Simulation summary

Task: estimate the HSEsol result for copper at the titanium position (Cu_Ti) in SnTi₃ [Pm3̄m, no. 221] (1-in-24 replacement).
Answer: density of states within about 0.4 eV of the Fermi level 0.894 states/eV per atom

Q: What does HSE12s give for neutral antisite indium on the zirconium sublattice (In_Zr) (14-fold site) in In₂MnZr₆ [P6̄2m, no. 189] (supercell size: 27 atoms)?
A: The density of states within about 0.4 eV of the Fermi level is 0.840 states/eV per atom.

Task: estimate the r2SCAN result for a neutral N interstitial in VNi3Se4 [P-43m] (32-atom cell).
Answer: density of states within about 0.4 eV of the Fermi level 0.724 states/eV per atom

Q: What does r2SCAN give for L12 Rh₃Nb?
A: The density of states within about 0.4 eV of the Fermi level is 0.582 states/eV per atom.

Task: estimate the AM05 result for Hf2AsP [R-3m].
Answer: density of states within about 0.4 eV of the Fermi level 0.404 states/eV per atom

Q: What does r2SCAN give for a neutral beryllium vacancy (V_Be) (12-fold site) in Ta₂Be₁₇ [R3̄m, no. 166] (supercell size: 38 atoms)?
A: The density of states within about 0.4 eV of the Fermi level is 0.182 states/eV per atom.

Q: What does PBEsol give for Co₂BaB₂ [I4/mmm, no. 139]?
A: The density of states within about 0.4 eV of the Fermi level is 0.415 states/eV per atom.

Q: What does PBEsol give for a neutral W vacancy in MnWN2 [P63/mmc] (32-atom cell)?
A: The density of states within about 0.4 eV of the Fermi level is 0.496 states/eV per atom, the spin polarisation near the Fermi level is -16.47 % and the largest spin moment on one atom is 2.147 μB.

Q: What does r2SCAN+rVV10+SOC give for Zn substituting for Cu in Sc4ZrCu [P4/mmm] (1 in 4)?
A: The density of states within about 0.4 eV of the Fermi level is 1.214 states/eV per atom.

Q: What does MS-PBEl give for titanium at the niobium position (Ti_Nb) in VNbGe₂Sb₂ [P4mm, no. 99] (1-in-4 replacement)?
A: The density of states within about 0.4 eV of the Fermi level is 0.317 states/eV per atom.

Task: estimate the revTPSS result for MgSb₂ [Cmce, no. 64] (remark: doubtful).
Answer: density of states within about 0.4 eV of the Fermi level 0.188 states/eV per atom

Q: What does PBEsol give for zinc at the gold position (Zn_Au) in In₃Au₂Sb [P4̄m2, no. 115] (1-in-8 replacement)?
A: The density of states within about 0.4 eV of the Fermi level is 0.371 states/eV per atom.

Q: What does PBEsol give for copper at the gold position (Cu_Au) (next to 9 Au, 1 La and 4 Zn) in Zn₅Au₇La [C2, no. 5] (1-in-14 replacement)?
A: The density of states within about 0.4 eV of the Fermi level is 0.359 states/eV per atom.

Task: estimate the PBEsol result for Pt substituting for Ir in L10 VIr [P4/mmm] (1 in 16).
Answer: density of states within about 0.4 eV of the Fermi level 1.033 states/eV per atom

Task: estimate the vdW-DF-C09 result for W₃TaS₄Se₄ [Cm, no. 8].
Answer: density of states within about 0.4 eV of the Fermi level 0.270 states/eV per atom

Q: What does PBEsol give for Ti₆Ge₂Pt [P6̄2m, no. 189]?
A: The density of states within about 0.4 eV of the Fermi level is 0.988 states/eV per atom.

Q: What does r2SCAN give for Y2ZnAl3 [Fmmm]?
A: The density of states within about 0.4 eV of the Fermi level is 0.476 states/eV per atom.

Task: estimate the rev-vdW-DF2 result for indium at the titanium position (In_Ti) in PtTiS₄ [P3̄m1, no. 164] (1-in-4 replacement).
Answer: density of states within about 0.4 eV of the Fermi level 0.223 states/eV per atom

Q: What does PBEsol give for Sn₈IrCa₂ [P4/mmm, no. 123]?
A: The density of states within about 0.4 eV of the Fermi level is 0.397 states/eV per atom.

Q: What does r2SCAN give for a neutral In-on-Hf antisite (site 2 of 2) in Hf2InTe4 [P2/m] (28-atom cell)?
A: The density of states within about 0.4 eV of the Fermi level is 0.315 states/eV per atom.

Task: estimate the optB88-vdW result for a neutral tellurium vacancy (V_Te) (next to 3 Cd and 3 Sn) in SnCd₄S₃Te₂ [Cm, no. 8] (supercell size: 30 atoms).
Answer: density of states within about 0.4 eV of the Fermi level 0.180 states/eV per atom

Q: What does LDA give for the neutral zinc self-interstitial (Znᵢ) in ZnCuAgY₃Mg₃ [P6̄, no. 174] (supercell size: 27 atoms) (remark: doubtful: a label or description may not fit the structure that was computed)?
A: The density of states within about 0.4 eV of the Fermi level is 0.762 states/eV per atom.

Task: estimate the HSE06 result for Ga₂CoTi₆ [P6̄2m, no. 189] (remark: doubtful: a missing or small moment may come from starting with too little spin, or none).
Answer: density of states within about 0.4 eV of the Fermi level 0.769 states/eV per atom

Task: estimate the HSE06 result for neutral antisite calcium on the scandium sublattice (Ca_Sc) in AlPt₂ScCa [I4̄m2, no. 119] (supercell size: 45 atoms).
Answer: density of states within about 0.4 eV of the Fermi level 0.419 states/eV per atom

Task: estimate the LDA result for In₅Co [I4/mcm, no. 140].
Answer: density of states within about 0.4 eV of the Fermi level 0.510 states/eV per atom

Task: estimate the rMS-RPBEl result for NbRu3Co2Al4 [P4mm].
Answer: density of states within about 0.4 eV of the Fermi level 0.566 states/eV per atom

Task: estimate the r2SCAN-L result for platinum at the iridium position (Pt_Ir) in Ir₂SrGe₂ [I4/mmm, no. 139] (1-in-10 replacement).
Answer: density of states within about 0.4 eV of the Fermi level 0.295 states/eV per atom

Q: What does HSE06 give for carbon at the nitrogen position (C_N) (site 3 of 3) in Ga₂NAs [Pm, no. 6] (1-in-6 replacement)?
A: The density of states within about 0.4 eV of the Fermi level is 0.076 states/eV per atom.

Q: What does rev-vdW-DF2 give for a neutral platinum vacancy (V_Pt) (8-fold site) in GaPt₃Sc₄ [R3̄m, no. 166] (supercell size: 32 atoms)?
A: The density of states within about 0.4 eV of the Fermi level is 0.661 states/eV per atom.

Task: estimate the PBEsol result for Al substituting for Zn in RuRhZnSn [F-43m] (1 in 8).
Answer: density of states within about 0.4 eV of the Fermi level 0.319 states/eV per atom

Q: What does HSEsol give for AlCu₃Ag₃ [R3m, no. 160]?
A: The density of states within about 0.4 eV of the Fermi level is 0.223 states/eV per atom.

Q: What does r2SCAN give for In₂Cu₉Ti [R3̄m, no. 166]?
A: The density of states within about 0.4 eV of the Fermi level is 0.487 states/eV per atom.